Computed values

- Ba2ZnGe2O7 (P-421m): r2SCAN Ge 4p orbital occupancy per atom 1.0, band center ε_4p − E$_{VBM}$ of occupied Ge states -3.57 eV, O 2p orbital occupancy per atom 5.2, band center ε_2p − E$_{VBM}$ of occupied O states -1.92 eV
- TiAu5Zn4 (Pmmm): r2SCAN single-crystal elastic constant C11 152 GPa, single-crystal elastic constant C12 134 GPa, single-crystal elastic constant C13 129 GPa, single-crystal elastic constant C22 146 GPa, single-crystal elastic constant C23 133 GPa, single-crystal elastic constant C33 153 GPa
- Ca2Au3Zn4Ga (P-4m2): r2SCAN Ga 4p orbital occupancy per atom 3.2, occupied Ga 4p band center relative to the Fermi level -2.88 eV
- Zr$_3$CoRu$_2$ (P4/mmm): r2SCAN L* (CIELAB colour) 76, color coordinate a* 0.00, yellowness (b*) 0.00, C* value in CIELAB color space 0.00
- Ba$_2$MgPt$_2$ (Immm): r2SCAN single-crystal elastic constant C11 82.2 GPa, single-crystal elastic constant C12 29.0 GPa, single-crystal elastic constant C13 37.6 GPa, single-crystal elastic constant C22 47.1 GPa, single-crystal elastic constant C23 31.2 GPa, single-crystal elastic constant C33 73.4 GPa
- YbPdAl2 (Cmcm): r2SCAN (ρλ)_max (worst transport axis) 14.2 ×10⁻¹⁶ Ω m²
- Sc$_3$TiRh$_4$ (P4/mmm): r2SCAN distance between the nearest titanium and rhodium atoms 2.68 angstrom, distance between the nearest scandium and rhodium atoms 2.75 angstrom
- Ta$_5$Nb$_4$Sn$_2$ (P$\bar{1}$): r2SCAN principal component of the electric field gradient at the tin site 15.8 ×10²¹ V/m², asymmetry parameter of the electric field gradient at Sn 0.61